DFT results

BaHg(SCN)4 (I-4)
functional: DFT-r2SCAN
volumetric mass density: 3.32 g/cm³
ΔE vs. competing phases: 246 meV per atom
cohesion energy: 4.73 eV atom⁻¹

beta-trimagnesium diarsenide (P-3m1)
functional: DFT-r2SCAN
volumetric mass density: 3.49 g/cm³
ΔE vs. competing phases: 31 meV per atom
cohesion energy: 2.94 eV atom⁻¹
experiment: Mg3As2 (phase not stated): density = 3.148 g/cm³ (298 K, cubic)

V2MoP (P4_2/mmc)
functional: DFT-r2SCAN
volumetric mass density: 7.36 g/cm³
ΔE vs. competing phases: 92 meV per atom
cohesion energy: 5.15 eV atom⁻¹
total DOS at the Fermi energy: 0.52 per eV per atom

CaCuSb (P6_3/mmc)
functional: r²SCAN+rVV10
volumetric mass density: 5.43 g/cm³
ΔE vs. competing phases: -58 meV per atom
cohesion energy: 3.83 eV atom⁻¹

Na2LiPd4In (P4/mmm)
functional: DFT-r2SCAN
volumetric mass density: 7.28 g/cm³
cohesion energy: 3.16 eV atom⁻¹
total DOS at the Fermi energy: 0.24 per eV per atom

TiWO2F6 (Amm2)
functional: r²SCAN+rVV10
volumetric mass density: 5.15 g/cm³
ΔE vs. competing phases: 18 meV per atom
cohesion energy: 5.54 eV atom⁻¹

Cs2RbSbO3 (P213)
functional: DFT-r2SCAN
volumetric mass density: 4.50 g/cm³
ΔE vs. competing phases: 15 meV per atom
cohesion energy: 3.51 eV atom⁻¹

Sc2Fe2Ge2C (C2/m)
functional: DFT-r2SCAN
volumetric mass density: 5.77 g/cm³
ΔE vs. competing phases: -16 meV per atom
cohesion energy: 5.21 eV atom⁻¹
total DOS at the Fermi energy: 0.35 per eV per atom

Tl4Sn3Se5 (P1)
functional: r²SCAN+rVV10
volumetric mass density: 7.10 g/cm³
ΔE vs. competing phases: 26 meV per atom
cohesion energy: 3.20 eV atom⁻¹

NpS2 (Fm-3m)
functional: DFT-r2SCAN
volumetric mass density: 7.31 g/cm³
ΔE vs. competing phases: -9 meV per atom
cohesion energy: 5.29 eV atom⁻¹

Sr2MgTeO6 (R-3)
functional: DFT-r2SCAN
volumetric mass density: 5.65 g/cm³
cohesion energy: 5.01 eV atom⁻¹

K2AgAsCl6 (I4/m)
functional: r²SCAN+rVV10
volumetric mass density: 3.05 g/cm³
ΔE vs. competing phases: 7 meV per atom
cohesion energy: 3.01 eV atom⁻¹

SrPbAlNbO6 (F-43m)
functional: DFT (LDA)
volumetric mass density: 7.36 g/cm³

HgSCN (Pnnm)
functional: DFT-r2SCAN
volumetric mass density: 4.79 g/cm³
ΔE vs. competing phases: 387 meV per atom
cohesion energy: 3.69 eV atom⁻¹
experiment: HgSCN (phase not stated): density = 5.318 g/cm³

Na3PoTe2 (Cmcm)
functional: r²SCAN+rVV10
volumetric mass density: 4.53 g/cm³
ΔE vs. competing phases: 73 meV per atom
cohesion energy: 2.57 eV atom⁻¹
total DOS at the Fermi energy: 0.44 per eV per atom

LiCuS (P4/nmm)
functional: DFT-r2SCAN
volumetric mass density: 4.07 g/cm³
ΔE vs. competing phases: 34 meV per atom
cohesion energy: 3.64 eV atom⁻¹

Zr2AsN (P6_3/mmc)
functional: DFT-r2SCAN
volumetric mass density: 7.11 g/cm³
ΔE vs. competing phases: 98 meV per atom
cohesion energy: 6.30 eV atom⁻¹
total DOS at the Fermi energy: 0.17 per eV per atom

SbSeBr (antimony selenide bromide) (Pnma)
functional: r²SCAN+D4
volumetric mass density: 5.29 g/cm³
ΔE vs. competing phases: -34 meV per atom
experiment: density = 5.57 g/cm³ (298 K, X-ray)

K3Pt4Au11 (P6/mmm)
functional: DFT-r2SCAN
volumetric mass density: 13.59 g/cm³
ΔE vs. competing phases: 75 meV per atom
cohesion energy: 3.64 eV atom⁻¹
total DOS at the Fermi energy: 0.55 per eV per atom

NdOBr (neodymium oxide bromide) (R-3m)
functional: r²SCAN+rVV10
volumetric mass density: 5.77 g/cm³
ΔE vs. competing phases: 73 meV per atom

CsYHg4 (P6/mmm)
functional: DFT-r2SCAN
volumetric mass density: 8.95 g/cm³
ΔE vs. competing phases: 30 meV per atom
cohesion energy: 1.48 eV atom⁻¹
total DOS at the Fermi energy: 0.51 per eV per atom

Pd2CdGa (P4/mmm)
functional: DFT-r2SCAN
volumetric mass density: 10.44 g/cm³
ΔE vs. competing phases: -1 meV per atom
cohesion energy: 3.59 eV atom⁻¹
total DOS at the Fermi energy: 0.37 per eV per atom

Zn2Se4O9 (P-1)
functional: DFT-r2SCAN
volumetric mass density: 4.45 g/cm³
ΔE vs. competing phases: 66 meV per atom
cohesion energy: 3.52 eV atom⁻¹

Ca3N2 (tricalcium dinitride) (C2/m)
functional: DFT-r2SCAN
volumetric mass density: 2.88 g/cm³
ΔE vs. competing phases: 39 meV per atom
cohesion energy: 4.08 eV atom⁻¹
experiment: Ca3N2 (cubic, Ia-3): density = 2.54 g/cm³